Computed values

- C vacancy near the interface of nitrided SiO2 on the polar faces of 4H-SiC, 6.4 Å into the 4H-SiC from interface 1, the Si face, (0001), of 4H-SiC against nitrided SiO2, at a site bonded to 4 Si: TASK (remark: one site in one model; the same calculation in HSE06 missed its lab check) thermodynamic transition level ε(+2/+1) relative to the 4H-SiC valence band maximum 1.20 eV, thermodynamic transition level ε(+1/0) relative to the 4H-SiC valence band maximum 1.24 eV, thermodynamic transition level ε(0/-1) relative to the 4H-SiC valence band maximum 2.54 eV, thermodynamic transition level ε(-1/-2) relative to the 4H-SiC valence band maximum 2.41 eV